Calculated properties

SevenNet-0 (machine-learned potential) run on Cs2LiSbI6 [Fm-3m], -0.75% biaxial strain in the (001) plane finished: strain energy = 0.318 meV/atom, average of the two in-plane principal stresses (tension taken as positive) = -0.160 GPa
PET-MAD-S 1.6 (machine-learned potential) run on orthorhombic Ba2SnTiO6 [#38], (001) in-plane biaxial strain of -0.5% finished: strain energy = 0.708 meV/atom, average of the two in-plane principal stresses (tension taken as positive) = -1.667 GPa
EAM (force field) run on orthorhombic Fe4Ni [#69], (001) in-plane biaxial strain of +2% finished: strain energy = 10.47 meV/atom, average of the two in-plane principal stresses (tension taken as positive) = 7.199 GPa
PET-MAD-S 1.6 (machine-learned potential) run on NbWS2Te2, freestanding sheet, +1% in-plane biaxial strain finished: strain energy = 2.341 meV/atom, mean normal membrane stress (tension positive) = 1.082 N/m
PET-OMat-S (machine-learned potential) run on tetragonal Rh2Ni3Al10 [#123], (001) biaxial strain, ε∥ = +4.5%, ε⊥ = 0 finished: strain energy = 44.05 meV/atom, average of the two in-plane principal stresses (tension taken as positive) = 9.043 GPa
GFN1-xTB (tight binding) run on Ti2NbVN4 [C2/m], +1.2% biaxial strain in the (001) plane finished: strain energy = 3.908 meV/atom, average of the two in-plane principal stresses (tension taken as positive) = 5.227 GPa
DFT-PBEsol run on HfSTe, freestanding sheet, +0.5% in-plane biaxial strain finished: strain energy = 0.269 meV/atom, mean normal membrane stress (tension positive) = 0.377 N/m
CHGNet 0.3.0 (machine-learned potential) run on HfTiSi2 [P21/m], -1.6% biaxial strain in the (001) plane finished: strain energy = 3.609 meV/atom, average of the two in-plane principal stresses (tension taken as positive) = -2.269 GPa
SevenNet-0 (machine-learned potential) run on GeTe (germanium telluride), freestanding sheet, -1% in-plane biaxial strain finished: strain energy = 1.187 meV/atom, mean normal membrane stress (tension positive) = -0.409 N/m
DFT-PBE run on ZrTiSn2S8, freestanding sheet, +3% in-plane biaxial strain finished: strain energy = 15.53 meV/atom, mean normal membrane stress (tension positive) = 2.051 N/m
DFT-PBEsol run on orthorhombic GeSi2 [#44], (001) biaxial strain, ε∥ = +1.6%, ε⊥ = 0 (remark: doubtful) finished: strain energy = 6.279 meV/atom
PBE+D3(BJ) run on Mo2SSe2Te [P3m1], +1.5% biaxial strain in the (0001) plane, other dimensions held finished: strain energy = 5.741 meV/atom, average of the two in-plane principal stresses (tension taken as positive) = 3.129 GPa
SevenNet-l3i5 (machine-learned potential) run on rhombohedral Ga2InAl2N5 [#160], (0001) in-plane biaxial strain of -1% finished: strain energy = 3.151 meV/atom, average of the two in-plane principal stresses (tension taken as positive) = -5.207 GPa
GFN1-xTB (tight binding) run on rhombohedral CoNiSi4 [#166], (0001) in-plane biaxial strain of -2.4% (remark: doubtful: it relaxed to a cell whose proportions differ from the given one's by over 8%) finished: strain energy = 1.079 meV/atom, average of the two in-plane principal stresses (tension taken as positive) = 0.274 GPa
DFT-r2SCAN run on brookite TiO2 [Pbca], +3.6% shear strain between [010] and [001] finished: strain energy = 4.262 meV/atom, shear stress = 3.539 GPa
MACE-MPA-0+D3(BJ) (machine-learned potential) run on rhombohedral Rh2O3 (rhodium(III) oxide) [#167], (10-10) in-plane biaxial strain of +1% finished: strain energy = 1.966 meV/atom, average of the two in-plane principal stresses (tension taken as positive) = 2.905 GPa
rVV10 run on hexagonal TaWO4 [#187], (0001) in-plane biaxial strain of +0.75% (remark: doubtful) finished: strain energy = 2.422 meV/atom
PET-MAD-S 1.6 (machine-learned potential) run on La2PdCuSb4 [P-4m2], +3% biaxial strain in the (001) plane, other dimensions held finished: strain energy = 18.81 meV/atom, average of the two in-plane principal stresses (tension taken as positive) = 3.708 GPa
PET-OMat-S (machine-learned potential) run on LaYTe6, freestanding sheet, +3% in-plane biaxial strain finished: strain energy = 21.68 meV/atom, mean normal membrane stress (tension positive) = 4.383 N/m
MACE-MPA-0 (machine-learned potential) run on calcite (calcium carbonate), shear strain of +1.5% between the [1-100] and [0001] directions finished: strain energy = 0.287 meV/atom, shear stress = 0.482 GPa
GFN1-xTB (tight binding) run on GaAlAsP [Cm], -1.5% uniaxial strain along [100] finished: strain energy = 1.418 meV/atom, uniaxial normal stress (compression negative) = -1.369 GPa
DFT-PBEsol run on Cd2HgS3 [I-4m2], -2% biaxial strain in the (001) plane finished: strain energy = 3.085 meV/atom, average of the two in-plane principal stresses (tension taken as positive) = -0.950 GPa
DFT-PBEsol run on orthorhombic W2MoO9 [#65], (010) in-plane biaxial strain of +1% finished: strain energy = 4.253 meV/atom, average of the two in-plane principal stresses (tension taken as positive) = 4.674 GPa
GFN1-xTB (tight binding) run on rhombohedral Si2GeSn [#160], (0001) in-plane biaxial strain of -3.6% finished: strain energy = 29.75 meV/atom, average of the two in-plane principal stresses (tension taken as positive) = -5.214 GPa
GFN1-xTB (tight binding) run on Sn3Si [P3m1], -1% biaxial strain in the (0001) plane finished: strain energy = 1.399 meV/atom, average of the two in-plane principal stresses (tension taken as positive) = -0.438 GPa
PET-OMat-S+D3(BJ) (machine-learned potential) run on Ga5AlN6 [P31m], +1.5% biaxial strain in the (0001) plane, other dimensions held finished: strain energy = 7.012 meV/atom, average of the two in-plane principal stresses (tension taken as positive) = 6.435 GPa
DFT-PBE run on GaAlO3 [R-3], -1% uniaxial strain along [11-20] finished: strain energy = 0.928 meV/atom, uniaxial normal stress (compression negative) = -3.167 GPa
optB88-vdW run on rhombohedral B2AsSb [#160], +2% [0001] uniaxial strain, lateral dimensions fixed finished: strain energy = 5.186 meV/atom, uniaxial normal stress (compression negative) = 5.049 GPa
MACE-MPA-0 (machine-learned potential) run on orthorhombic TiTaAl4 [#74], under uniaxial strain of +1.5% in the [010] direction finished: strain energy = 1.254 meV/atom, uniaxial normal stress (compression negative) = 1.705 GPa
DFT-PBEsol run on monoclinic CdZn3Se2Te2 [#6], (001) in-plane biaxial strain of +2.4% finished: strain energy = 8.255 meV/atom, average of the two in-plane principal stresses (tension taken as positive) = 2.160 GPa
MACE-MPA-0 (machine-learned potential) run on rhombohedral VAlO3 [#155], under uniaxial strain of +2% in the [11-20] direction finished: strain energy = 2.641 meV/atom, uniaxial normal stress (compression negative) = 4.408 GPa
PET-OMat-S (machine-learned potential) run on monoclinic Nb8As3P5 [#8], (001) in-plane biaxial strain of +3% finished: strain energy = 24.55 meV/atom, average of the two in-plane principal stresses (tension taken as positive) = 7.501 GPa